Simulation summary

Task: estimate the r²SCAN result for hexagonal Fe₃GaSi₂ (space group P6/mmm, no. 191) (+1.6% (0001) biaxial strain).
Answer: mean density of states in a window of roughly ±0.4 eV centred on EF 0.365 states/eV per atom, highest Γ-point phonon frequency of the simulation cell 448.5 cm⁻¹, largest atomic spin magnetic moment 2.091 μB, total energy per atom referenced to zero strain 7.030 meV atom⁻¹ and average in-plane stress (σxx + σyy)/2 (tensile > 0) 5.106 GPa

Task: estimate the r²SCAN result for SrCaIr4Ge4 (space group Cmmm).
Answer: mean density of states in a window of roughly ±0.4 eV centred on EF 0.269 states/eV per atom, highest Γ-point phonon frequency of the simulation cell 261.0 cm⁻¹ and E_mix (ref. SrIr₂Ge₂ and CaIr₂Ge₂, both I4/mmm) 4.247 meV atom⁻¹

Task: estimate the PBEsol result for orthorhombic CaCdSi (space group Cmcm, no. 63).
Answer: mean density of states in a window of roughly ±0.4 eV centred on EF 0.228 states/eV per atom and highest Γ-point phonon frequency of the simulation cell 303.9 cm⁻¹

Q: What does rSCAN give for cubic V₃Mo (space group Fm3̄m, no. 225)?
A: The mean density of states in a window of roughly ±0.4 eV centred on EF is 1.369 states/eV per atom and the mixing energy relative to Mo and V in the Im3̄m structure is -66.29 meV atom⁻¹.

Q: What does HSE06 give for Re3N (space group P-6m2)?
A: The mean density of states in a window of roughly ±0.4 eV centred on EF is 0.346 states/eV per atom.

Q: What does r²SCAN give for monoclinic Sn₃PbGe₈ (space group Cm, no. 8)?
A: The mean density of states in a window of roughly ±0.4 eV centred on EF is 0.103 states/eV per atom, the isotropic shear modulus μ (Hill approximation) is 34.98 GPa, the Young's modulus (Voigt–Reuss–Hill average) is 86.62 GPa, the highest Γ-point phonon frequency of the simulation cell is 274.1 cm⁻¹, the E_mix (ref. SnGe₂ and PbGe₂, both Imma) is 7.742 meV atom⁻¹ and the Poisson's ratio (Voigt–Reuss–Hill average) is 0.238.

Q: What does HSE06 give for tetragonal HfTi₅W₂Zn₄ (space group I4/mmm, no. 139)?
A: The mean density of states in a window of roughly ±0.4 eV centred on EF is 0.605 states/eV per atom.

Task: estimate the HISS result for Fe2P-type Pt₂Ge.
Answer: mean density of states in a window of roughly ±0.4 eV centred on EF 0.159 states/eV per atom